[PBE] HfSSe, 2D sheet: lowest q = 0 optical phonon frequency ν_opt (minus sign if imaginary) = 99.25 cm⁻¹
[PET-OMAD-S (machine-learned potential)] CuAu-ordered Al0.5Ga0.5N: lowest q = 0 optical phonon frequency ν_opt (minus sign if imaginary) = 245.2 cm⁻¹
[PET-OMat-S+D3(BJ) (machine-learned potential)] zinc silicon nitride (ZnSiN2) in R3m, +2.4% biaxial strain in the (0001) plane: lowest q = 0 optical phonon frequency ν_opt (minus sign if imaginary) = 156.9 cm⁻¹
[PET-MAD-S 1.6 (machine-learned potential)] GeSi5 in I-4m2, -0.5% biaxial strain in the (110) plane: lowest q = 0 optical phonon frequency ν_opt (minus sign if imaginary) = 121.6 cm⁻¹
[Tersoff (force field)] ordered Ge0.375Si0.625 in P3m1, -1.5% biaxial strain in the (0001) plane: lowest q = 0 optical phonon frequency ν_opt (minus sign if imaginary) = 82.39 cm⁻¹
[GFN1-xTB (tight binding)] hcp palladium in P63/mmc, -1% biaxial strain in the (10-10) plane: lowest q = 0 optical phonon frequency ν_opt (minus sign if imaginary) = 56.12 cm⁻¹
[PW91] rutile-type vanadium(II) fluoride, +1% biaxial strain in the (001) plane: lowest q = 0 optical phonon frequency ν_opt (minus sign if imaginary) = 39.30 cm⁻¹
[MACE-MPA-0 (machine-learned potential)] ordered ZrSe1.5S1.5, 2D sheet: lowest q = 0 optical phonon frequency ν_opt (minus sign if imaginary) = 41.16 cm⁻¹
[SevenNet-l3i5 (machine-learned potential)] In2Sn3O6 in I4/mmm (remark: doubtful: it relaxed to a cell whose proportions differ from the given one's by over 8%): lowest q = 0 optical phonon frequency ν_opt (minus sign if imaginary) = -200.6 cm⁻¹
[PBE] GeTi2O6 in C222: lowest q = 0 optical phonon frequency ν_opt (minus sign if imaginary) = -34.06 cm⁻¹, one-third of the trace of the high-frequency dielectric tensor = 3.238
[r²SCAN] cobalt(II) chloride (CoCl2), 2D sheet, +2.4% biaxial strain in its plane: lowest q = 0 optical phonon frequency ν_opt (minus sign if imaginary) = 156.3 cm⁻¹
[PBE] LiH in Fm-3m, -1.5% uniaxial strain along [110]: lowest q = 0 optical phonon frequency ν_opt (minus sign if imaginary) = 567.0 cm⁻¹
[PBE+D3(BJ)] MoWS2Se2 in P3m1, -1.2% biaxial strain in the (0001) plane: lowest q = 0 optical phonon frequency ν_opt (minus sign if imaginary) = 30.71 cm⁻¹, one-third of the trace of the high-frequency dielectric tensor = 12.95, directionally averaged long-wavelength refractive index = 3.599
[PBE] NiCoSi4 in P4/mmm, +1% uniaxial strain along [001]: lowest q = 0 optical phonon frequency ν_opt (minus sign if imaginary) = 175.6 cm⁻¹
[PBE+D3(BJ)] Mo3WS5Se3 in Pm, +3% uniaxial strain along [010], other dimensions held: lowest q = 0 optical phonon frequency ν_opt (minus sign if imaginary) = 28.30 cm⁻¹, one-third of the trace of the high-frequency dielectric tensor = 13.11, directionally averaged long-wavelength refractive index = 3.620
[rev-vdW-DF2] MoWS2Te2 in P-6m2, -4.5% uniaxial strain along [1-100]: lowest q = 0 optical phonon frequency ν_opt (minus sign if imaginary) = 20.96 cm⁻¹
[PBEsol] hcp lithium metal, +2.4% biaxial strain in the (11-20) plane: lowest q = 0 optical phonon frequency ν_opt (minus sign if imaginary) = 104.2 cm⁻¹
[PET-OMat-S (machine-learned potential)] ordered Mo0.5W0.5N in P4/mmm: lowest q = 0 optical phonon frequency ν_opt (minus sign if imaginary) = -400.1 cm⁻¹
[PET-OMat-S (machine-learned potential)] CuIr in Cmmm: lowest q = 0 optical phonon frequency ν_opt (minus sign if imaginary) = -68.67 cm⁻¹
[PBE+D3(BJ)] Ga3InTe2Se2 in P3m1: lowest q = 0 optical phonon frequency ν_opt (minus sign if imaginary) = 21.00 cm⁻¹
[LDA] NiGeAs in F-43m: lowest q = 0 optical phonon frequency ν_opt (minus sign if imaginary) = 156.4 cm⁻¹
[PET-MAD-S 1.6 (machine-learned potential)] Al5InAs2Sb4 in P3m1: lowest q = 0 optical phonon frequency ν_opt (minus sign if imaginary) = 31.85 cm⁻¹
[PBE] In3AsSb2 in I-4m2: lowest q = 0 optical phonon frequency ν_opt (minus sign if imaginary) = 39.36 cm⁻¹
[PET-OMat-S+D3(BJ) (machine-learned potential)] wurtzite CdTe in P63mc, +1.5% uniaxial strain along [1-100], other dimensions held: lowest q = 0 optical phonon frequency ν_opt (minus sign if imaginary) = 25.96 cm⁻¹
[PBE+D3(BJ)] MoSTe in R3m, -3% biaxial strain in the (0001) plane: lowest q = 0 optical phonon frequency ν_opt (minus sign if imaginary) = 161.7 cm⁻¹
[MACE-MPA-0 (machine-learned potential)] ZrHfBa2O6 in P4/mmm: lowest q = 0 optical phonon frequency ν_opt (minus sign if imaginary) = 80.12 cm⁻¹
[PET-OMat-S (machine-learned potential)] Si8C7Ge in Pm: lowest q = 0 optical phonon frequency ν_opt (minus sign if imaginary) = 118.0 cm⁻¹
[PBEsol] ordered ZnSe0.5Te0.5 in P-4m2: lowest q = 0 optical phonon frequency ν_opt (minus sign if imaginary) = 56.75 cm⁻¹
[PBEsol] Zr3C in R-3c: lowest q = 0 optical phonon frequency ν_opt (minus sign if imaginary) = 92.53 cm⁻¹
[BLYP+D3] ordered Cd0.5Hg0.5Cl2 in C2/m: lowest q = 0 optical phonon frequency ν_opt (minus sign if imaginary) = 37.55 cm⁻¹
[SevenNet-l3i5 (machine-learned potential)] ordered CdS0.5Se0.5 in P3m1, at 0.5 GPa: lowest q = 0 optical phonon frequency ν_opt (minus sign if imaginary) = 37.73 cm⁻¹
[PBE] scheelite lanthanum niobate, +0.5% biaxial strain in the (001) plane: lowest q = 0 optical phonon frequency ν_opt (minus sign if imaginary) = 93.28 cm⁻¹